Simulation summary

HSE06 hybrid DFT run on BaLaNiRuO6 (I-4), (100) surface, 5.5 Å film (remark: doubtful: the run may have ended in a false, metastable or unconverged electronic or spin state) finished: ionization energy = 5.67 eV
PBEsol+D3(BJ) run on MgCd2SSe2 (Imm2), (010) surface, 12.6 Å film finished: ionization energy = 6.00 eV